Compound & Symmetry & Method & Result \\
\hline
Pt(SO4)2 & C2/m, monoclinic & r²SCAN+rVV10 & one-dimensional r.m.s. amplitude of vibration of platinum atoms at 0 K 0.032 Å; one-dimensional r.m.s. amplitude of vibration of sulfur atoms at 0 K 0.044 Å; one-dimensional r.m.s. amplitude of vibration of oxygen atoms at 0 K 0.061 Å \\
SrRhTeO6 & P312, trigonal & r2SCAN & one-dimensional r.m.s. amplitude of vibration of strontium atoms at 0 K 0.041 Å; one-dimensional r.m.s. amplitude of vibration of rhodium atoms at 0 K 0.031 Å; one-dimensional r.m.s. amplitude of vibration of tellurium atoms at 0 K 0.030 Å; one-dimensional r.m.s. amplitude of vibration of oxygen atoms at 0 K 0.056 Å \\
GdWO4Cl & C2/m, monoclinic & r2SCAN & one-dimensional r.m.s. amplitude of vibration of gadolinium atoms at 0 K 0.033 Å; one-dimensional r.m.s. amplitude of vibration of tungsten atoms at 0 K 0.031 Å; one-dimensional r.m.s. amplitude of vibration of oxygen atoms at 0 K 0.065 Å; one-dimensional r.m.s. amplitude of vibration of chlorine atoms at 0 K 0.063 Å \\
Pb3Zn3WO6(PO4)2 & P321, trigonal & r2SCAN & one-dimensional r.m.s. amplitude of vibration of lead atoms at 0 K 0.039 Å; one-dimensional r.m.s. amplitude of vibration of zinc atoms at 0 K 0.043 Å; one-dimensional r.m.s. amplitude of vibration of tungsten atoms at 0 K 0.031 Å; one-dimensional r.m.s. amplitude of vibration of phosphorus atoms at 0 K 0.043 Å; one-dimensional r.m.s. amplitude of vibration of oxygen atoms at 0 K 0.064 Å \\
Te2O5 & P21 & r2SCAN & one-dimensional r.m.s. amplitude of vibration of tellurium atoms at 0 K 0.031 Å; one-dimensional r.m.s. amplitude of vibration of oxygen atoms at 0 K 0.057 Å \\
epsilon-VO(PO4) & Cc, monoclinic & r2SCAN & one-dimensional r.m.s. amplitude of vibration of vanadium atoms at 0 K 0.039 Å; one-dimensional r.m.s. amplitude of vibration of phosphorus atoms at 0 K 0.040 Å; one-dimensional r.m.s. amplitude of vibration of oxygen atoms at 0 K 0.059 Å \\
RbPbIO6 & P6_322, hexagonal & r2SCAN & one-dimensional r.m.s. amplitude of vibration of rubidium atoms at 0 K 0.053 Å; one-dimensional r.m.s. amplitude of vibration of lead atoms at 0 K 0.033 Å; one-dimensional r.m.s. amplitude of vibration of iodine atoms at 0 K 0.034 Å; one-dimensional r.m.s. amplitude of vibration of oxygen atoms at 0 K 0.061 Å \\
MgHgS2 & Pna2_1, orthorhombic & r2SCAN & one-dimensional r.m.s. amplitude of vibration of magnesium atoms at 0 K 0.061 Å; one-dimensional r.m.s. amplitude of vibration of mercury atoms at 0 K 0.046 Å; one-dimensional r.m.s. amplitude of vibration of sulfur atoms at 0 K 0.054 Å \\
GaPSeS3 & P1, triclinic & r2SCAN & one-dimensional r.m.s. amplitude of vibration of gallium atoms at 0 K 0.045 Å; one-dimensional r.m.s. amplitude of vibration of phosphorus atoms at 0 K 0.047 Å; one-dimensional r.m.s. amplitude of vibration of selenium atoms at 0 K 0.047 Å; one-dimensional r.m.s. amplitude of vibration of sulfur atoms at 0 K 0.056 Å \\